Simulation summary

DFT-r2SCAN gives Zr3Ag2Zn4 (No. 164) a mean Bader effective charge QB of Zr of 1.17 e, a mean Bader effective charge QB of Ag of -0.54 e and a mean Bader effective charge QB of Zn of -0.61 e.
DFT-r2SCAN gives RuPdPt6 (No. 123) a mean Bader effective charge QB of Ru of 0.61 e, a mean Bader effective charge QB of Pd of 0.14 e and a mean Bader effective charge QB of Pt of -0.13 e.
DFT-r2SCAN predicts that strontium metaphosphate (No. 15) has a mean Bader effective charge QB of Sr of 1.73 e, a mean Bader effective charge QB of P of 3.87 e and a mean Bader effective charge QB of O of -1.58 e.
DFT-r2SCAN gives Sc6Pd5Au (No. 65) a mean Bader effective charge QB of Sc of 1.61 e, a mean Bader effective charge QB of Pd of -1.58 e and a mean Bader effective charge QB of Au of -1.76 e.
DFT-r2SCAN predicts that Rb5IO6 (No. 12) has a mean Bader effective charge QB of Rb of 0.84 e, a mean Bader effective charge QB of I of 3.51 e and a mean Bader effective charge QB of O of -1.29 e.
r²SCAN+U+rVV10 gives TlCu2TcCl8 (No. 2) a mean Bader effective charge QB of Tl of 0.80 e, a mean Bader effective charge QB of Cu of 0.83 e, a mean Bader effective charge QB of Tc of 1.71 e and a mean Bader effective charge QB of Cl of -0.52 e.
DFT-r2SCAN gives Y3CoGa3Ge2 (No. 189) a mean Bader effective charge QB of Y of 1.59 e, a mean Bader effective charge QB of Co of -0.82 e, a mean Bader effective charge QB of Ga of -0.28 e and a mean Bader effective charge QB of Ge of -1.55 e.
r²SCAN+rVV10 gives Rb3CuTe2 (No. 167) a mean Bader effective charge QB of Rb of 0.78 e, a mean Bader effective charge QB of Cu of -0.05 e and a mean Bader effective charge QB of Te of -1.14 e.